LaSn (space group Cmcm)
functional: r2SCAN
mean Bader charge (La): 1.29 e
mean Bader charge (Sn): -1.29 e

C15H19NO3S (space group P-1)
functional: r²SCAN+rVV10
mean Bader charge (C): 0.23 e
mean Bader charge (H): 0.07 e
mean Bader charge (O): -1.19 e
mean Bader charge (N): -1.07 e
mean Bader charge (S): -0.02 e

orthorhombic Y4SnCBi (space group No. 63)
functional: r2SCAN
mean Bader charge (Y): 1.61 e
mean Bader charge (Sn): -2.21 e
mean Bader charge (C): -2.34 e
mean Bader charge (Bi): -1.91 e

rhombohedral RbInI4 (space group No. 161)
functional: r²SCAN+rVV10
mean Bader charge (Rb): 0.84 e
mean Bader charge (In): 1.14 e
mean Bader charge (I): -0.50 e

PrNi3In6 (space group Pmmn)
functional: r2SCAN
mean Bader charge (Pr): 1.40 e
mean Bader charge (Ni): -0.52 e
mean Bader charge (In): 0.03 e

orthorhombic Ni5IrGe2 (space group No. 55)
functional: r2SCAN
mean Bader charge (Ni): 0.01 e
mean Bader charge (Ir): -0.75 e
mean Bader charge (Ge): 0.36 e

Sc3Ir2Pt (space group P4/mmm)
functional: r2SCAN
mean Bader charge (Sc): 1.65 e
mean Bader charge (Ir): -1.69 e
mean Bader charge (Pt): -1.56 e

YSc2AuN (space group P4/mmm)
functional: r2SCAN
mean Bader charge (Y): 1.71 e
mean Bader charge (Sc): 1.56 e
mean Bader charge (Au): -2.80 e
mean Bader charge (N): -2.04 e

tetragonal Sc3Pt4Zn (space group No. 123)
functional: r2SCAN
mean Bader charge (Sc): 1.68 e
mean Bader charge (Pt): -1.38 e
mean Bader charge (Zn): 0.49 e

trigonal CsOs(PO4)2 (space group No. 147)
functional: r2SCAN
mean Bader charge (Cs): 0.92 e
mean Bader charge (Os): 2.54 e
mean Bader charge (P): 3.87 e
mean Bader charge (O): -1.40 e

Mg2CrTi3S8 (space group R-3m)
functional: r2SCAN
mean Bader charge (Mg): 1.67 e
mean Bader charge (Cr): 1.41 e
mean Bader charge (Ti): 1.76 e
mean Bader charge (S): -1.25 e

Zr6NiPb2 (space group P-62m)
functional: r2SCAN
mean Bader charge (Zr): 0.94 e
mean Bader charge (Ni): -2.22 e
mean Bader charge (Pb): -1.71 e

hexagonal Y5Ge3S (space group No. 193)
functional: r2SCAN
mean Bader charge (Y): 1.60 e
mean Bader charge (Ge): -2.16 e
mean Bader charge (S): -1.53 e

monoclinic KNbOBr2Cl2 (space group No. 5)
functional: r²SCAN+rVV10
mean Bader charge (K): 0.85 e
mean Bader charge (Nb): 2.51 e
mean Bader charge (O): -1.05 e
mean Bader charge (Br): -0.53 e
mean Bader charge (Cl): -0.62 e

Ge2S3 (space group Pnma)
functional: r²SCAN+rVV10
mean Bader charge (Ge): 1.16 e
mean Bader charge (S): -0.78 e

monoclinic TlGa(SeO4)2 (space group No. 12)
functional: r2SCAN
mean Bader charge (Tl): 0.89 e
mean Bader charge (Ga): 2.12 e
mean Bader charge (Se): 3.00 e
mean Bader charge (O): -1.13 e

tetragonal Ce2Rh2Tl (space group No. 127)
functional: r2SCAN
mean Bader charge (Ce): 1.36 e
mean Bader charge (Rh): -1.10 e
mean Bader charge (Tl): -0.52 e

hexagonal CaCuAs (space group No. 194)
functional: r2SCAN
mean Bader charge (Ca): 1.44 e
mean Bader charge (Cu): -0.14 e
mean Bader charge (As): -1.30 e

orthorhombic Ti5RhGa6 (space group No. 71)
functional: r2SCAN
mean Bader charge (Ti): 1.01 e
mean Bader charge (Rh): -0.96 e
mean Bader charge (Ga): -0.69 e

Ba3GaAs3 (space group Pnma)
functional: r²SCAN+rVV10
mean Bader charge (Ba): 1.30 e
mean Bader charge (Ga): 0.48 e
mean Bader charge (As): -1.46 e

dhcp Sm
functional: r2SCAN
mean Bader charge (Sm): 0.00 e

orthorhombic Ca2In3Ge2 (space group No. 65)
functional: r2SCAN
mean Bader charge (Ca): 1.36 e
mean Bader charge (In): -0.23 e
mean Bader charge (Ge): -1.01 e

Cu2NiMn3(PO4)6 (space group P1)
functional: r²SCAN+U
mean Bader charge (Cu): 1.39 e
mean Bader charge (Ni): 1.47 e
mean Bader charge (Mn): 2.14 e
mean Bader charge (P): 3.89 e
mean Bader charge (O): -1.42 e

Y3Co3Zn (space group Cmcm)
functional: r2SCAN
mean Bader charge (Y): 1.45 e
mean Bader charge (Co): -1.25 e
mean Bader charge (Zn): -0.62 e